Simulation summary

WOS (Cmmm) | PW91 | computed bandgap 0.00 eV
lead(II) oxide (P4/nmm, tetragonal), freestanding sheet, number of layers: 4 | LDA | ionization energy 4.51 eV
HfZrSeS5, freestanding sheet | PBE | computed bandgap 0.97 eV
GaAl3P2As2 (Pm), Pb substituting for Ga, 1 in 4 | PBEsol | computed largest eigenvalue gap in the neighborhood of the Fermi level 0.485 eV | computed HOMO-LUMO gap 0.000 eV
CdCl2-type nickel chloride, freestanding sheet, 1 monolayer | LDA | E_vac − E_CBM 5.62 eV
Ti3CrFe4S8 (P-3m1, trigonal) | SevenNet-l3i5 (machine-learned potential) (remark: doubtful: it relaxed to a cell whose proportions differ from the given one's by over 8%) | atomic volume 13.2 Å^3/atom
Fe3RuZn2Ge2 (I4mm, tetragonal) | PET-OMat-S (machine-learned potential) (remark: doubtful: the cell and its end members may not have kept one structure) | alloy formation enthalpy from the P4/mmm parent compounds Ru2ZnGe and Fe2ZnGe 9.004 meV per atom
LaNiBN (P4/nmm, tetragonal), (100) slab, 5.6 Å thick | LDA | E_surf 1.92 J m-2
HfSnO4 (Cmmm, orthorhombic), -0.8% biaxial strain in the (010) plane, {110} in the parent tetragonal cell | HSE06@PBE | computed largest eigenvalue gap in the neighborhood of the Fermi level 4.335 eV | computed HOMO-LUMO gap 4.335 eV
barium tetrafluorostannate (P4/nmm, tetragonal), freestanding sheet, 1 monolayer | HSE06@PBE | ionization energy 6.37 eV
ordered GaSe0.5S0.5 (P-3m1, trigonal) | HSE06@PBE | computed minimum direct band gap 2.012 eV
gamma-SnF2 (P41212), (001) surface, 6.2 Å film | HSE06@PBE | ionization energy 6.59 eV